Simulation summary

DFT-HSE06 gives dicalcium stannate (Ca<sub>2</sub>SnO<sub>4</sub>) (Pbam) a formation energy of -2.57 eV per atom.
DFT-HSE06 gives a (0001)-oriented film of In<sub>3</sub>Pt<sub>2</sub> (about 11 Å thick, with Sn for the outermost In) a calculated band gap of 0.00 eV.
r²SCAN+rVV10 gives Ir substituting for Co in Co2ZrSi2 (I4/mmm) (10% Ir) a density of states within about 0.4 eV of the Fermi level of 0.470 states/eV per atom.
r²SCAN+D3(BJ)-ATM gives the (11-20) surface of NaHgF3 (R3c) (5.9 Å film) an electron affinity of 4.63 eV.
HISS gives CuGdO<sub>2</sub>(11-20) surface (R-3m) (7.2 Å film) a calculated band gap of 3.78 eV.
DFT-r2SCAN gives Rh<sub>5</sub>Ta<sub>4</sub>Mg(101) surface (P4/mmm) (11.4 Å film) a mean distance to the nearest neighbour of 2.635 Å, a distance between the film's outermost nuclei of 10.58 Å and a shortest distance between two atoms of 2.489 Å.
vdW-DF2 predicts that the Pb<sub>Ag</sub> defect in TiMnAgS<sub>4</sub> (Imma) (1 in 4) has a density of states within about 0.4 eV of the Fermi level of 0.562 states/eV per atom, a net spin moment of the cell of 0.015 μB and a largest spin moment on one atom of 3.321 μB.
r²SCAN-L gives GaIn<sub>2</sub>As<sub>3</sub>(110) surface (C222<sub>1</sub>) (17.0 Å film) (remark: doubtful: it includes the strain energy of another functional's geometry) a surface energy of 0.81 J/m².
DFT-r2SCAN gives Cu<sub>5</sub>Pt<sub>4</sub>Co (P-1) a density of states within about 0.2 eV of the Fermi level of 0.570 states/eV per atom, a spin polarisation near the Fermi level of -28.52 % and a largest spin moment on one atom of 2.277 μB.
DFT-HSE06 predicts that the (001) surface of V2Rh3 (Immm) (13.7 Å film) (remark: doubtful: it includes the strain energy of another functional's geometry) has a surface energy of 2.21 J/m².
WC gives the I<sub>Se</sub> defect (site 2 of 3) in SnAgLa<sub>3</sub>Se<sub>7</sub> (P6<sub>3</sub>) (1 in 14) (remark: doubtful: the moment doesn't fit the electron count, so bands are partly filled on this k-mesh) a net spin moment of the cell of 0.603 μB and a largest spin moment on one atom of 0.122 μB.
DFT-r2SCAN predicts that Mg6PtGa2 (P-62m) has a formation energy of -0.36 eV per atom.